Computed values

Within r2SCAN, Yb$_3$Ge$_5$ on a Ga$_2$AsSb(001) substrate is found to have an interfacial energy σ of 0.04 J m⁻².